First-principles data

Ga dangling bond back-bonded to three N atoms near the interface of SiO$_2$ on the polar faces of GaN, 0.7 Å into the GaN from interface 1, the Ga face, (0001), of GaN against SiO2, total charge 0, reaction: among the atoms of Ga-H + H′2, a step that breaks Ga-O, Ga-H and H-H and forms Ga-H and H-H
functional: RPBE
remark: one path at one site in one model; a more direct path may be much lower; not checked against measurements
energy at the top of the reaction barrier, taking the isolated uncharged passivated site plus H$_2$ in vacuum as zero: 1.18 eV